Computed values

Calculations on Si replacing B in zinc-blende BN (N_defect = 1e20 cm^-3, charge state +1, free-carrier scattering omitted) with r²SCAN + T-matrix and Boltzmann transport (remark: this method missed its lab check on dopants that give free carriers; the defect's scattering is probably a little low) yield a lattice thermal conductivity at 200 K of 1000 W/(m K), a lattice thermal conductivity at 400 K of 390 W/(m K) and a lattice thermal conductivity at 600 K of 300 W/(m K).

With PBEsol (partly with r²SCAN force constants) + T-matrix and Boltzmann transport, we obtain for Ca replacing Si in zinc-blende GeSi (ordered model, q = -2, Ca relaxed off-site, without phonon–carrier scattering, n_def = 1×10²⁰ cm⁻³) (remark: the same calculation in r2SCAN missed its lab check on dopants that give free carriers; from a small supercell, whose images affect the defect strongly; the real, disordered material conducts heat much less well; rough, as an atom is too loosely held to be harmonic) a lattice thermal conductivity at 200 K of 40.2 W/(m K), a lattice thermal conductivity at 400 K of 24.0 W/(m K) and a lattice thermal conductivity at 600 K of 18.3 W/(m K).

With r²SCAN + T-matrix and Boltzmann transport, we obtain for Mn replacing Al in wurtzite AlN (space group P63mc, no. 186) (isotropic average, defect density 1e20 cm-3, +2 charge state, 2 unpaired spins, electron-phonon scattering not included) (remark: this method missed its lab check on dopants that give free carriers; the defect's scattering is probably a little low; leaves out scattering by the defect's spin or reorientation) a lattice thermal conductivity at 200 K of 315 W/(m K), a lattice thermal conductivity at 400 K of 142 W/(m K) and a lattice thermal conductivity at 600 K of 95.9 W/(m K).

Calculations on an interstitial B atom in 4H-SiC (space group P63mc, no. 186) (4H host, orientation-averaged, 1×10²⁰ defects per cm³ in charge state +3, scattering by free electrons and holes omitted) with HSE06 (partly with r²SCAN force constants) + T-matrix and Boltzmann transport (remark: the same calculation in r2SCAN missed its lab check on dopants that give free carriers; the defect's scattering is probably a little low; from a small supercell, whose images affect the defect strongly) yield a lattice thermal conductivity at 200 K of 687 W/(m K), a lattice thermal conductivity at 400 K of 223 W/(m K) and a lattice thermal conductivity at 600 K of 137 W/(m K).

Calculations on interstitial Mg in diamond cubic Si (space group Fd-3m) (charge +2, no free-carrier scattering, 1e20 defects/cm³) with r²SCAN + T-matrix and Boltzmann transport (remark: this method missed its lab check on dopants that give free carriers) yield a lattice thermal conductivity at 200 K of 188 W/(m K), a lattice thermal conductivity at 400 K of 85.3 W/(m K) and a lattice thermal conductivity at 600 K of 56.2 W/(m K).

Calculations on Zr replacing Hf in monoclinic HfO2 (neutral defects, 1 × 10²⁰ cm⁻³, directionally averaged) with HSE06 (partly with r²SCAN force constants) + T-matrix and Boltzmann transport (remark: the same calculation in r2SCAN missed its lab check; the host's anharmonic force constants fit less well than usual) yield a lattice thermal conductivity at 200 K of 20.4 W/(m K), a lattice thermal conductivity at 400 K of 9.28 W/(m K) and a lattice thermal conductivity at 600 K of 6.23 W/(m K).

With r²SCAN + T-matrix and Boltzmann transport, we obtain for Zr replacing Zn in ZnInGaO4 (space group R3m, no. 160) (ordered structure, charge state +2, phonon-carrier scattering neglected, defect concentration 1×10²⁰ cm⁻³, directionally averaged) (remark: this method missed its lab check on dopants that give free carriers; the defect's scattering is probably a little low; the real, disordered material conducts heat much less well) a lattice thermal conductivity at 200 K of 36.0 W/(m K), a lattice thermal conductivity at 400 K of 15.7 W/(m K) and a lattice thermal conductivity at 600 K of 10.2 W/(m K).

With HSE06 (partly with r²SCAN force constants) + T-matrix and Boltzmann transport, we obtain for Li replacing Si in β-Si3N4 (space group P63/m, no. 176) (charge state -3, free-carrier scattering neglected, defect concentration 1 × 10²⁰ cm⁻³, directionally averaged) (remark: the same calculation in r2SCAN missed its lab check on dopants that give free carriers; the defect's scattering is probably a little low; this method makes the pure crystal's conductivity far too high) a lattice thermal conductivity at 200 K of 156 W/(m K), a lattice thermal conductivity at 400 K of 80.7 W/(m K) and a lattice thermal conductivity at 600 K of 56.0 W/(m K).

Calculations on a Sn substitutional in cubic diamond (C) (with 1 × 10²⁰ cm⁻³ of charge-neutral defects) with PBEsol (partly with r²SCAN force constants) + T-matrix and Boltzmann transport (remark: the same calculation in r2SCAN missed its lab check; from a small supercell, whose images affect the defect strongly) yield a lattice thermal conductivity at 200 K of 632 W/(m K), a lattice thermal conductivity at 400 K of 440 W/(m K) and a lattice thermal conductivity at 600 K of 398 W/(m K).

Calculations on Ta on Ga's site in α-Ga2O3 (space group R-3c) (charge +2, no free-carrier scattering, 1e20 defects/cm³, averaged over directions) with HSE06 (partly with r²SCAN force constants) + T-matrix and Boltzmann transport (remark: the same calculation in r2SCAN missed its lab check on dopants that give free carriers; the defect's scattering is probably a little low) yield a lattice thermal conductivity at 200 K of 18.4 W/(m K), a lattice thermal conductivity at 400 K of 9.16 W/(m K) and a lattice thermal conductivity at 600 K of 6.31 W/(m K).

With HSE06 (partly with r²SCAN force constants) + T-matrix and Boltzmann transport, we obtain for interstitial Si in zinc-blende GaP (space group F-43m) (charge +2, no free-carrier scattering, 1e20 defects/cm³) (remark: the same calculation in r2SCAN missed its lab check on dopants that give free carriers; the defect's scattering is probably a little low; from a small supercell, whose images affect the defect strongly) a lattice thermal conductivity at 200 K of 86.2 W/(m K), a lattice thermal conductivity at 400 K of 45.4 W/(m K) and a lattice thermal conductivity at 600 K of 31.4 W/(m K).

With r²SCAN + T-matrix and Boltzmann transport, we obtain for V on Zn's site in wurtzite ZnO (space group P63mc) (charge +3, no free-carrier scattering, 1e20 defects/cm³, averaged over directions) (remark: this method missed its lab check on dopants that give free carriers; the defect's scattering is probably a little low) a lattice thermal conductivity at 200 K of 37.4 W/(m K), a lattice thermal conductivity at 400 K of 20.2 W/(m K) and a lattice thermal conductivity at 600 K of 13.8 W/(m K).